DFT results

tetragonal PtNb2Ti (P4_2/mmc, no. 131) by PBEsol -> computed E_gap 0.00 eV
rhombohedral AgNa4Cl5 (R-3m, no. 166) by r2SCAN+D3(BJ)-ATM -> computed E_gap 3.69 eV
tetragonal AlRhRuNb (I-4m2, no. 119), on the lattice of NbRuNiAl by HSE06 -> computed E_gap 0.00 eV
monoclinic SnPdSeS2 (C2/m, no. 12) by DD-r2SCANH -> computed E_gap 1.86 eV